Computed values

At the DFT-HSE06 level, KLiCdS2 in P2/c shows a computed band gap of 3.02 eV.
At the PET-MAD-S 1.6 (machine-learned potential) level, Cs2AcLaSe2S2 in P2/m shows a bulk modulus of 34 GPa.
As measured, SrH4O2Br2 (phase not stated) has a formation enthalpy of -1330 kJ/mol (single crystal). At the MS0 level, SrH4O2Br2 in C2/m shows a formation energy of -1.49 eV per atom.
According to DFT-r2SCAN, SrCaAuZn in Amm2 has a phonon-limited resistivity at 300 K of 23.3 μΩ cm.
At the DFT (LDA) level, Co2Sn3Si in Pn-3m shows a formation energy of -0.15 eV per atom.
According to DFT-HSE06, NiAg2Cu3 in P2/m has a formation energy of 0.15 eV per atom.
According to DFT-HSE06, Hf4AsGaN2 in P-6m2 (on the lattice of Hf4AuGaN2) has a computed band gap of 0.00 eV.
At the r2SCAN+D3(BJ)-ATM level, HfTi2Se6 in R-3 shows a formation energy of -1.38 eV per atom.